* rhombohedral BaPdZnAl (space group R3m), (11-20) surface, film 10.9 angstroms in thickness: DFT-HSE06 (remark: doubtful: it includes the strain energy of another functional's geometry) E_surf 0.78 J/m2
* hexagonal Ba₃As₂P (space group P-62m), point defect V_Ba⁰ (site 1 of 2), cell size N_atoms = 36: mTASK calculated maximum gap around the Fermi energy 0.960 eV, calculated E_gap (HOMO-LUMO) 0.339 eV
* tetragonal La₂MoO₆ (space group I4₁/acd), vanadium substitutional on molybdenum, 1-in-4 replacement: DFT-r2SCAN ΔE_sub 0.85 eV
* ZrNbGa (space group P4/nmm), (100) surface, 5.7 Å film: DFT-HSE06 mean density of states in a window of roughly ±0.2 eV centred on EF 0.736 states/eV per atom
* tetragonal Ca₃MgO₄ (space group P4/mmm), point defect V_Ca⁰ (site 2 of 2), cell size N_atoms = 32: DFT-r2SCAN total magnetization of the cell 1.999 μB, largest local spin magnetic moment μ_spin 0.576 μB
* tetragonal ZrTi₂In₅ (space group I4/mmm), point defect V_In⁰ (next to 6 In, 4 Ti and 2 Zr), cell size N_atoms = 32: DFT-r2SCAN average nearest-neighbor outward relaxation at the defect site -0.051 angstrom, maximum atomic displacement in the host lattice 0.137 angstrom
* monoclinic ordered Cd₀.₄Hg₀.₂Zn₀.₄S (space group Cm): DFT-HSE06 calculated E_gap 1.99 eV
* HfZr3N (space group Pm-3m), neutral Zr vacancy, 40-atom cell: DFT-r2SCAN average nearest-neighbor outward relaxation at the defect site 0.060 angstrom, maximum atomic displacement in the host lattice 0.060 angstrom
* rhombohedral Y₂Ir₃Ga (space group R-3m): DFT (LDA) mean density of states in a window of roughly ±0.4 eV centred on EF 0.630 states/eV per atom
* tetragonal IrIn₅ (space group I4/mcm): PET-OMat-S (machine-learned potential) elastic modulus C44 24.12 GPa, ν_VRH 0.303, aggregate compressional wave velocity VP 3.385 km/s, transverse sound velocity vt of the polycrystalline aggregate 1.798 km/s, ΘD (elastic) 209.7 K
* Fe2Zr3Si4 (space group C2/m): DFT-r2SCAN ΔEf -0.69 eV/atom
* tetragonal ordered CoGa₀.₇₅Al₀.₂₅ (space group P4/mmm), (110) surface, film 4.0 angstroms in thickness: DFT-PBEsol workfunction 4.79 eV
* hexagonal Sc₂N (space group P6₃mc), (11-20) surface, film 4.8 angstroms in thickness: DFT-HSE06 workfunction 3.01 eV
* tetragonal Li₂ZnHfS₄ (space group P-42m): vdW-DF3-opt2 frequency of the highest optical mode at Γ in the computed cell 368.6 1/cm
* monoclinic Zr₂CoNi (space group P2₁/m): r2SCAN+rVV10 mean atomic volume 16.1 Å³ per atom
* tetragonal Co₄Pt₅Cu (space group P4/mmm): DFT-PBEsol mean density of states in a window of roughly ±0.2 eV centred on EF 0.986 states/eV per atom, spin polarisation in the vicinity of the Fermi level -57.41 %, largest local spin magnetic moment μ_spin 1.908 μB